Simulation summary

| Crystal | Space group | Case | Theory | Largest long-lived d-shell local moment in the paramagnetic state [Bohr magnetons] | max. instantaneous d moment [Bohr magnetons] |
|---|---|---|---|---|---|
| tetragonal CsOS2V2 | No. 123 | Mn substitutional on vanadium (Mn_V), 1 out of 8 | PBEsol+DMFT | 4.452 | 4.508 |